First-principles data

According to HSE06 (partly with r²SCAN force constants) + T-matrix and Boltzmann transport, Si_Zn in zinc monoselenide (ZnSe) (defects of charge +2, ignoring scattering from mobile carriers) (remark: the same calculation in r2SCAN missed its lab check on dopants that give free carriers; the defect's scattering is probably a little low) has a defect concentration nd that lowers κL by 10% at 300 K of 2.3e+19 cm⁻³ and a defect concentration nd that lowers κL by 50% at 300 K of 4.2e+20 cm⁻³.

According to HSE06 (partly with r²SCAN force constants) + T-matrix and Boltzmann transport, Ta_Ga in gallium monoarsenide (GaAs) (defects of charge +2, ignoring scattering from mobile carriers) (remark: the same calculation in r2SCAN missed its lab check on dopants that give free carriers; the defect's scattering is probably a little low; from a small supercell, whose images affect the defect strongly) has a defect concentration nd that lowers κL by 10% at 300 K of 5.2e+18 cm⁻³ and a defect concentration nd that lowers κL by 50% at 300 K of 7.6e+19 cm⁻³.

At the r²SCAN + T-matrix and Boltzmann transport level, interstitial F in zinc-blende AlP (F-43m) (charge -1, no free-carrier scattering) (remark: this method missed its lab check on dopants that give free carriers; the defect's scattering is probably a little low; rough, as an atom is too loosely held to be harmonic) shows a defect concentration nd that lowers κL by 10% at 300 K of 5.1e+18 cm⁻³ and a defect concentration nd that lowers κL by 50% at 300 K of 7e+19 cm⁻³.

According to r²SCAN + T-matrix and Boltzmann transport, As on O's site in monoclinic ZrO2 (P21/c) (threefold O site, charge +5, As relaxed off the site, like an interstitial beside a vacancy, no free-carrier scattering, averaged over directions) (remark: this method missed its lab check on dopants that give free carriers; the defect's scattering is probably a little low; the host's anharmonic force constants fit less well than usual) has a defect concentration nd that lowers κL by 10% at 300 K of 1.6e+19 cm⁻³ and a defect concentration nd that lowers κL by 50% at 300 K of 2.4e+20 cm⁻³.

According to PBEsol (partly with r²SCAN force constants) + T-matrix and Boltzmann transport, Au_Ge in zinc blende Ge0.5Si0.5 (F-43m) (ordered model, q = +1, without phonon-carrier scattering) (remark: the same calculation in r2SCAN missed its lab check on dopants that give free carriers; rough, as its electronic state depends on the k-points; the real, disordered material conducts heat much less well; the force constants are rough) has a defect concentration nd that lowers κL by 10% at 300 K of 4.2e+17 cm⁻³ and a defect concentration nd that lowers κL by 50% at 300 K of 1e+19 cm⁻³.

At the HSE06 (partly with r²SCAN force constants) + T-matrix and Boltzmann transport level, Co_i in germanium (Ge) (defect charge +1, spin moment 2 μB, phonon-electron scattering not included) (remark: the same calculation in r2SCAN missed its lab check on dopants that give free carriers; leaves out scattering by the defect's spin or reorientation) shows a defect concentration nd that lowers κL by 10% at 300 K of 4.1e+19 cm⁻³ and a defect concentration nd that lowers κL by 50% at 300 K of 7.1e+20 cm⁻³.

According to HSE06 (partly with r²SCAN force constants) + T-matrix and Boltzmann transport, Co_C in diamond (carbon) (defect charge -2, spin moment 3 μB, phonon-electron scattering not included) (remark: the same calculation in r2SCAN missed its lab check on dopants that give free carriers; leaves out scattering by the defect's spin or reorientation; from a small supercell, whose images affect the defect strongly) has a defect concentration nd that lowers κL by 10% at 300 K of 1.3e+18 cm⁻³ and a defect concentration nd that lowers κL by 50% at 300 K of 2e+19 cm⁻³.

At the PBEsol (partly with r²SCAN force constants) + T-matrix and Boltzmann transport level, In_Zn in zinc telluride (ZnTe) (defects of charge +1, ignoring scattering from mobile carriers) (remark: the same calculation in r2SCAN missed its lab check on dopants that give free carriers; the defect's scattering is probably a little low; the change in the bonds probably reaches beyond the atoms calculated) shows a defect concentration nd that lowers κL by 10% at 300 K of 5.5e+19 cm⁻³ and a defect concentration nd that lowers κL by 50% at 300 K of 7.1e+20 cm⁻³.

At the HSE06 (partly with r²SCAN force constants) + T-matrix and Boltzmann transport level, Br_Si in elemental silicon (Si) (net charge: +2, unpaired electrons: 1, free-carrier scattering omitted) (remark: the same calculation in r2SCAN missed its lab check on dopants that give free carriers; leaves out scattering by the defect's spin or reorientation; from a small supercell, whose images affect the defect strongly; rough, as an atom is too loosely held to be harmonic) shows a defect concentration nd that lowers κL by 10% at 300 K of 1.6e+18 cm⁻³ and a defect concentration nd that lowers κL by 50% at 300 K of 3.6e+19 cm⁻³.

At the r²SCAN + T-matrix and Boltzmann transport level, Si_i in bixbyite diindium trioxide (Ia-3) (defects of charge +4, ignoring scattering from mobile carriers) (remark: this method missed its lab check on dopants that give free carriers; the defect's scattering is probably a little low) shows a defect concentration nd that lowers κL by 10% at 300 K of 1.3e+19 cm⁻³ and a defect concentration nd that lowers κL by 50% at 300 K of 2.3e+20 cm⁻³.

According to HSE06 (partly with r²SCAN force constants) + T-matrix and Boltzmann transport, W_C in 4H-carborundum (P63mc) (4H, W on the C(h) site, off-center (interstitial–vacancy-like), q = +3, 1 unpaired electron, no free-carrier scattering, direction-averaged) (remark: the same calculation in r2SCAN missed its lab check on dopants that give free carriers; the defect's scattering is probably a little low; leaves out scattering by the defect's spin or reorientation; from a small supercell, whose images affect the defect strongly) has a defect concentration nd that lowers κL by 10% at 300 K of 6e+17 cm⁻³ and a defect concentration nd that lowers κL by 50% at 300 K of 1.1e+19 cm⁻³.